DFT results

When orthorhombic FeCoCs2S4 (space group Fddd, No. 70) (calculated at 300 K) is calculated with r²SCAN+rVV10 (remark: These force constants put the top of the spectrum at 387 cm⁻¹, where frozen waves give 444, so the fit is doubtful), the median group speed of heat-carrying modes in the direction of best heat conduction is 1.9 km/s and the median heat-carrier lifetime in the most thermally conductive direction is 2.1 ps.

We ran r²SCAN+SOC on negative charge carriers (e⁻) in monoclinic TaIrSr2O6 (space group C2/m, No. 12) and found that its maximum power factor per unit relaxation time (PF/τ) at room temperature is 24 ×10¹⁰ W/(m K² s), its maximum power factor per unit relaxation time (PF/τ) at 600 K is 50 ×10¹⁰ W/(m K² s) and its maximum power factor per unit relaxation time (PF/τ) at 900 K is 76 ×10¹⁰ W/(m K² s).